Computed values

[PET-OMat, anharmonic (SCPH), on a structure that the potential relaxed and DFT didn't] manganese iron oxide Mn2FeO3 (space group I-4m2), temperature: 300: lattice anharmonicity σ at 300 K (SCPH with a machine-learned force field, zero-point effects omitted) = 0.39
[PET-OMat, anharmonic (SCPH), on a structure that the potential relaxed and DFT didn't] BiSn4PTe4 (space group C2/m), temperature: 300: lattice anharmonicity σ at 300 K (SCPH with a machine-learned force field, zero-point effects omitted) = 0.36
[PET-OMAD, anharmonic (SCPH), on a structure that the potential relaxed and DFT didn't] CdZnC2N4 (space group I212121), temperature: 300: lattice anharmonicity σ at 300 K (SCPH with a machine-learned force field, zero-point effects omitted) = 0.30